DFT results

HSE06+SOC gives valence-band holes in Ba2H6Pt (Cmce) a Seebeck coefficient (1e+18 cm⁻³ doping, 900 K) of 784 μV K⁻¹, a Seebeck coefficient (1e+19 cm⁻³ doping, 900 K) of 586 μV K⁻¹, a Seebeck coefficient (1e+20 cm⁻³ doping, 900 K) of 387 μV K⁻¹ and a Seebeck coefficient (1e+21 cm⁻³ doping, 900 K) of 182 μV K⁻¹. r2SCAN+SOC gives valence-band holes in Ag2Se2SnTe (Cmc21) (remark: The undoped crystal's own electrons and holes change the coefficient by 10 μV/K or more up to 10¹⁸ per cm³ at 300 K, up to 10¹⁹ at 600 K and up to 10²⁰ at 900 K, and the second set's often at heavier doping and lower temperature too. Those values, of which some even have their sign reversed, hang on the gap, and on giving electrons and holes the same relaxation time. r2SCAN usually makes a gap too narrow. HSE06 gives these bands a gap of 0.63 eV) a Seebeck coefficient (1e+18 cm⁻³ doping, 900 K) of -102 μV K⁻¹, a Seebeck coefficient (1e+19 cm⁻³ doping, 900 K) of 4 μV K⁻¹, a Seebeck coefficient (1e+20 cm⁻³ doping, 900 K) of 263 μV K⁻¹ and a Seebeck coefficient (1e+21 cm⁻³ doping, 900 K) of 130 μV K⁻¹. r2SCAN+SOC predicts that n-type conduction in As6BaPt4 (C2/c) (remark: The undoped crystal's own electrons and holes change the coefficient by 10 μV/K or more up to 10¹⁸ per cm³ at 600 K and up to 10¹⁹ at 900 K, and the second set's often at heavier doping and lower temperature too. Those values hang on the gap, and on giving electrons and holes the same relaxation time. r2SCAN usually makes a gap too narrow. HSE06 gives these bands a gap of 0.64 eV) has a Seebeck coefficient (1e+18 cm⁻³ doping, 900 K) of -103 μV K⁻¹, a Seebeck coefficient (1e+19 cm⁻³ doping, 900 K) of -249 μV K⁻¹, a Seebeck coefficient (1e+20 cm⁻³ doping, 900 K) of -194 μV K⁻¹ and a Seebeck coefficient (1e+21 cm⁻³ doping, 900 K) of -73 μV K⁻¹. r2SCAN+SOC gives n-type conduction in AuCdRbS2 (Pcca) a Seebeck coefficient (1e+18 cm⁻³ doping, 900 K) of -594 μV K⁻¹, a Seebeck coefficient (1e+19 cm⁻³ doping, 900 K) of -397 μV K⁻¹, a Seebeck coefficient (1e+20 cm⁻³ doping, 900 K) of -211 μV K⁻¹ and a Seebeck coefficient (1e+21 cm⁻³ doping, 900 K) of -76 μV K⁻¹. HSE06+SOC gives valence-band holes in AsInSr (Pnma) a Seebeck coefficient (1e+18 cm⁻³ doping, 900 K) of 1 μV K⁻¹, a Seebeck coefficient (1e+19 cm⁻³ doping, 900 K) of 2 μV K⁻¹, a Seebeck coefficient (1e+20 cm⁻³ doping, 900 K) of 14 μV K⁻¹ and a Seebeck coefficient (1e+21 cm⁻³ doping, 900 K) of 33 μV K⁻¹. HSE06+SOC gives n-type conduction in Ag2Al2S3Te (C2) a Seebeck coefficient (1e+18 cm⁻³ doping, 900 K) of -450 μV K⁻¹, a Seebeck coefficient (1e+19 cm⁻³ doping, 900 K) of -257 μV K⁻¹ and a Seebeck coefficient (1e+20 cm⁻³ doping, 900 K) of -99 μV K⁻¹. HSE06+SOC gives valence-band holes in Cs2Te5 (Cmcm) a Seebeck coefficient (1e+18 cm⁻³ doping, 900 K) of 256 μV K⁻¹, a Seebeck coefficient (1e+19 cm⁻³ doping, 900 K) of 408 μV K⁻¹, a Seebeck coefficient (1e+20 cm⁻³ doping, 900 K) of 235 μV K⁻¹ and a Seebeck coefficient (1e+21 cm⁻³ doping, 900 K) of 105 μV K⁻¹. HSE06+SOC gives valence-band holes in IrP3Si3 (P21) a Seebeck coefficient (1e+18 cm⁻³ doping, 900 K) of 726 μV K⁻¹, a Seebeck coefficient (1e+19 cm⁻³ doping, 900 K) of 527 μV K⁻¹, a Seebeck coefficient (1e+20 cm⁻³ doping, 900 K) of 330 μV K⁻¹ and a Seebeck coefficient (1e+21 cm⁻³ doping, 900 K) of 139 μV K⁻¹. r2SCAN+SOC gives n-type conduction in Cd5OS4 (I-4m2) a Seebeck coefficient (1e+18 cm⁻³ doping, 900 K) of -400 μV K⁻¹, a Seebeck coefficient (1e+19 cm⁻³ doping, 900 K) of -212 μV K⁻¹ and a Seebeck coefficient (1e+20 cm⁻³ doping, 900 K) of -75 μV K⁻¹. r2SCAN+SOC predicts that valence-band holes in Cu2MgS3SeSi (Cm) has a Seebeck coefficient (1e+18 cm⁻³ doping, 900 K) of 807 μV K⁻¹, a Seebeck coefficient (1e+19 cm⁻³ doping, 900 K) of 609 μV K⁻¹, a Seebeck coefficient (1e+20 cm⁻³ doping, 900 K) of 412 μV K⁻¹ and a Seebeck coefficient (1e+21 cm⁻³ doping, 900 K) of 223 μV K⁻¹. HSE06+SOC predicts that valence-band holes in Al2C2Ca (P-3m1) has a Seebeck coefficient (1e+18 cm⁻³ doping, 900 K) of 748 μV K⁻¹, a Seebeck coefficient (1e+19 cm⁻³ doping, 900 K) of 550 μV K⁻¹, a Seebeck coefficient (1e+20 cm⁻³ doping, 900 K) of 354 μV K⁻¹ and a Seebeck coefficient (1e+21 cm⁻³ doping, 900 K) of 171 μV K⁻¹. HSE06+SOC gives n-type conduction in Ba2Ge5O18Si3 (P-6) a Seebeck coefficient (1e+18 cm⁻³ doping, 900 K) of -542 μV K⁻¹, a Seebeck coefficient (1e+19 cm⁻³ doping, 900 K) of -346 μV K⁻¹ and a Seebeck coefficient (1e+20 cm⁻³ doping, 900 K) of -162 μV K⁻¹.